First-principles data

[DFT-HSE06] MnFeSn₄ (100) surface [#97], thickness t = 6.5 Å (remark: doubtful): work function φ = 4.19 eV
[DFT-r2SCAN] Hf₃Zr₅N₈ [#156], tantalum replacing zirconium (Ta(Zr)) (site 2 of 5), Ta doping level: 20%: lattice parameter a = 3.138 angstrom, lattice parameter c = 21.92 angstrom, average distance from the dopant site to its 6 nearest neighbors = 2.232 angstrom, per-atom volume change ΔV/V_0 = -1.769 %
[DFT-PBEsol] Sc₂MoCr [#99], neutral chromium monovacancy (V(Cr)), 32 atoms per supercell: electronic density of states near the Fermi level (within about 0.4 eV) = 1.088 states/eV per atom
[DFT-PBEsol] Ta2NbSiC4 [P3m1], P substituting for C (next to 1 Nb and 3 Ta), 1 in 16: energy of substitution = 0.61 eV
[r²SCAN+rVV10] Nb₅S₂ (110) surface [#139], thickness t = 9.5 Å: calculated electronic band gap = 0.00 eV
[PET-OMAD-S (machine-learned potential)] CdHgZn8S2Te8 [Cm]: formation energy per atom = -0.39 eV atom⁻¹
[DFT-r2SCAN] Sc₂Au₃In (10-10) surface [#164], thickness t = 12.3 Å: work function φ = 4.02 eV
[DFT-PBEsol] RhCo₂Ni [#99]: formation energy per atom = 0.06 eV atom⁻¹
[DFT-PBEsol] delta-LiAlO₂ (110) surface, thickness t = 5.5 Å: surface energy σ = 1.96 J/m2
[r²SCAN+D4] BaAlBO3F2 [P63/m], neutral Al-on-Ba antisite, 48-atom cell: total magnetic moment per cell = 1 μB, highest spin magnetic moment among all atomic sites = 0.159 μB
[DFT-PBEsol] BaMnCoP₂, (100)-oriented slab, thickness ~8 Å, Cu replacing the outermost Mn atoms: net magnetization = 0.08 μB/atom
[HISS+SOC] Rb₂PtTe₂ (100) surface [#71], thickness t = 6.0 Å: calculated electronic band gap = 0.00 eV
[HSEsol] AuAgSb (110) surface [#216], thickness t = 13.6 Å: electronic density of states near the Fermi level (within about 0.2 eV) = 0.343 states/eV per atom
[DFT (LDA)] MgZn3SeTe3 [Pmm2]: electron effective mass m* = 0.10 mₑ
[DFT-r2SCAN] Hf4TiCrC4 [C2/m]: electronic density of states near the Fermi level (within about 0.4 eV) = 0.553 states/eV per atom
[r²SCAN+D3(BJ)-ATM] LuSBr [#59], chlorine replacing sulfur (Cl(S)), 1 of 8 replaced (remark: doubtful: it includes the strain energy of another functional's geometry): energy of substitution = 1.22 eV
[DFT-PBEsol] Ba₅Ca (10-10) surface [#189], thickness t = 19.1 Å (remark: doubtful: the cells may differ in a second way, such as a distortion that only some of them made, so their differences needn't come from the stated change): electronic density of states near the Fermi level (within about 0.2 eV) = 1.666 states/eV per atom
[MACE-MPA-0 (machine-learned potential)] RhIrAl₄ [#123], ruthenium replacing rhodium (Ru(Rh)), 1 of 4 replaced: energy of substitution = 0.42 eV
[DD-r²SCANH] Mg₂CuAs₂O₈ [#2], neutral interstitial fluorine atom (Fᵢ), 26 atoms per supercell (remark: doubtful): calculated largest gap near E_F = 3.451 eV
[HISS] ZrAg₂Sn [#225]: calculated electronic band gap = 0.00 eV
[MS-B86bl] Mg₆AlO₈ [#225], neutral oxygen monovacancy (V(O)) (5-fold site), 60-atom cell, μ_i = μ_i(pure element) (remark: doubtful: it includes the strain energy of another functional's geometry): energy of formation = 0.16 eV
[DFT-PBEsol] BaW3Se3 [P63/m] (remark: doubtful): electronic density of states near the Fermi level (within about 0.4 eV) = 0.357 states/eV per atom
[DFT-PBEsol] RbO₄Br [#62]: formation energy per atom = -0.49 eV atom⁻¹
[DFT-PBEsol] Sc₃Si₅ [#189]: formation energy per atom = -0.71 eV atom⁻¹ [observed: Sc3Si5 (AlB2 type, P6/mmm): formation enthalpy = -569 kJ/mol (298 K)]
[DFT-r2SCAN] YTaAl (100) surface [#129], thickness t = 8.1 Å: electronic density of states near the Fermi level (within about 0.2 eV) = 0.974 states/eV per atom
[DFT-PBEsol] YSc₂Pd₄Zn [#166] (remark: without LO-TO splitting): maximum zone-center phonon frequency (no LO-TO splitting) = 223 cm^-1
[DFT (LDA)] stannite Cu₂HgSiTe₄ [#121], bismuth replacing copper (Bi(Cu)), 1 of 8 replaced (remark: doubtful: it includes the strain energy of another functional's geometry): energy of substitution = 2.47 eV
[DFT (LDA)] Al₂SiSe [#122]: elastic Debye temperature θ_D = 389.0 K
[TASK] RhTeBr [C2/m], sheet, 3 layers: conduction band minimum below the vacuum level = 4.02 eV
[SCAN] AcLaS₄ (010) surface [#8], thickness t = 12.9 Å: ionization potential = 4.73 eV
[DFT (LDA)] W₂Cr [#63]: electronic density of states near the Fermi level (within about 0.2 eV) = 0.570 states/eV per atom
[DFT-PBEsol] BaMn₂Ge₂ [#139], yttrium replacing barium (Y(Ba)), 1 of 5 replaced: lattice parameter a = 4.025 angstrom, lattice parameter c = 11.71 angstrom, average distance from the dopant site to its 8 nearest neighbors = 3.207 angstrom, per-atom volume change ΔV/V_0 = -5.844 %